Within LDA, neutral antisite arsenic on the aluminum sublattice in AlGa₅As₆ (R3) (48-atom cell) (remark: doubtful) is found to have a M_tot per cell of 0.000 Bohr magnetons. Within PET-OMat-S (machine-learned potential), Na3Ag2Cl5 (Immm) is found to have a heat of formation of -1.4 eV atom⁻¹.